MACE-MPA-0 (machine-learned potential) gives tetragonal GaIrV (space group I4mm, tetragonal) a shear modulus (Hill average) of 84.90 GPa, a Young's modulus (Hill average) of 220.2 GPa, an elastic constant C11 of 331.1 GPa, an elastic constant C12 of 135.7 GPa, an elastic constant C13 of 125.1 GPa and an elastic constant C33 of 224.8 GPa.
GFN1-xTB (tight binding) gives rhombohedral AlGa3As4 (space group R3m, rhombohedral) (remark: without LO-TO splitting) a highest zone-center phonon of 331 cm⁻¹.
LDA predicts that tetragonal Ti2BiKO6 (space group P4mm, tetragonal) has a volume of 11.9 Å³ per atom.
PBEsol gives monoclinic Al6WNbTi4 (space group C2/m, monoclinic) a lowest optical phonon at the zone centre (negative if imaginary) of 80.00 cm⁻¹.
SevenNet-0 (machine-learned potential) gives Pd3Ir3GeSi2 (space group P-6) a formation energy of -0.57 eV per atom.
r2SCAN gives cubic AlIn7Sb8 (space group F-43m, cubic) a density of 5.441 g/cm³, a mean distance to the nearest neighbour of 2.789 Å, a lattice constant a of 13.01 Å and a mean distance from the Sb site to its 4 nearest neighbours of 2.818 Å.
PBEsol predicts that tetragonal Al4Ti5Y (space group P4/mmm, tetragonal) (constrained to the YSc5Al4 lattice) has a density of states within about 0.2 eV of the Fermi level of 1.503 states/eV per atom, a spin polarisation near the Fermi level of 9.78 % and a largest spin moment on one atom of 0.765 μB.
LAK gives hexagonal AlTaTiC (space group P-6m2, hexagonal) a density of states within about 0.2 eV of the Fermi level of 0.333 states/eV per atom.
r2SCAN gives Pt2Ga2Al (space group P-3m1) a volume of 16.2 Å³ per atom.
HSE06 predicts that TiCrNiAl (space group F-43m) has a largest spin moment on one atom of 3.763 μB.
MACE-MPA-0 (machine-learned potential) predicts that orthorhombic ZnHgMg2Te4 (space group Pmm2, orthorhombic) ((100) in-plane biaxial strain of +1.6%, no out-of-plane cell relaxation) has an energy relative to the unstrained cell of 4.576 meV/atom and a mean in-plane stress, positive in tension of 1.304 GPa.
PBEsol gives orthorhombic Zn3Ru6TaZr2 (space group Cmmm, orthorhombic) a bulk modulus of 215 GPa.
HSE12s predicts that orthorhombic Ga5PAs2Sb2 (space group Imm2, orthorhombic) has an electron effective mass of 0.07 electron masses.
PBEsol gives tetragonal HgCd2MgTe4 (space group P-42m, tetragonal) (under 4 GPa pressure) a volume of 31.3 Å³ per atom.
r2SCANh predicts that triclinic SnTiTeSSe2 (space group P1, triclinic) has a calculated band gap of 1.05 eV.
vdW-DF3-opt1 predicts that tetragonal germanium (space group I4/mmm, tetragonal) has a density of states within about 0.2 eV of the Fermi level of 0.466 states/eV per atom and a mean Fermi velocity of 15.57 10⁵ m/s.
PBEsol predicts that cubic NbFeF6 (space group Fm-3m, cubic) (+0.5% isotropic strain within the (001) plane) has a density of 3.397 g/cm³, a mean distance to the nearest neighbour of 1.974 Å, a shortest distance from Fe to its first shell of neighbours of 2.020 Å, a longest distance from Fe to its first shell of neighbours of 2.045 Å and a strain normal to the (001) plane of -0.200 %.
PBEsol gives monoclinic Ag2Ba2S2Se (space group C2/m, monoclinic) (remark: without LO-TO splitting) a highest zone-center phonon of 249 cm⁻¹.
PET-OMAD-S (machine-learned potential) gives LuMo5 (space group P4/mmm) (-0.5% uniaxial strain along [100]) a volume of 16.5 Å³ per atom.
SevenNet-l3i5+D3(BJ) (machine-learned potential) predicts that Cs2Li2SnO4 (space group C2/m) has a lowest optical phonon at the zone centre (negative if imaginary) of 54.45 cm⁻¹.
r2SCAN+D3(BJ)-ATM gives orthorhombic SbTaO4 (space group Cmc21, orthorhombic) an electron effective mass of 1.35 electron masses.
HSE06 gives rhombohedral ZnHg2MgSe4 (space group R3m, rhombohedral) a calculated band gap of 0.94 eV.
r2SCAN predicts that D022 tantalum trialuminide (+1% isotropic strain within the (001) plane) has a lattice constant a of 3.874 Å, a lattice constant c of 8.471 Å, a density of 6.842 g/cm³, a mean distance to the nearest neighbour of 2.739 Å, a shortest distance from Al to its first shell of neighbours of 2.739 Å and a longest distance from Al to its first shell of neighbours of 2.870 Å. Experimentally, unstrained TaAl3 (D022, I4/mmm) has a = 3.839, c = 8.535 Å. Experimentally, unstrained TaAl3 (I4/mmm) has a density of 7.02 g/cm³ (given as specific gravity).
M06-2X gives monoclinic PdPtSe4 (space group P21/c, monoclinic) (+4.5% isotropic strain within the (001) plane) (remark: doubtful) a calculated smallest direct gap of 3.248 eV.